Calculated properties

low-density amorphous structure of InGaZnO₄ at 4.75 grams per cubic centimetre, 96 O atoms, pristine, quenched model 5 by DFT (r2SCAN) (remark: not checked against measurements; a learned potential made the glass) → initial-state O 1s BE shift vs. the overall O mean, averaged over the 13 atoms with 2 Ga and 1 Zn nearest neighbors 0.00 eV, initial-state O 1s BE shift vs. the overall O mean, averaged over the 6 atoms with 1 Ga and 2 Zn nearest neighbors -0.16 eV, initial-state O 1s BE shift vs. the overall O mean, averaged over the 11 atoms with 2 In and 1 Ga nearest neighbors -0.20 eV, mean initial-state ΔEB(O 1s) of the 8 atoms bonded to 2 In, 1 Ga and 1 Zn (vs. mean of all O) 0.26 eV, initial-state O 1s BE shift vs. the overall O mean, averaged over the 6 atoms with 2 In and 1 Zn nearest neighbors -0.13 eV, initial-state O 1s BE shift vs. the overall O mean, averaged over the 4 atoms with 2 In and 2 Zn nearest neighbors -0.18 eV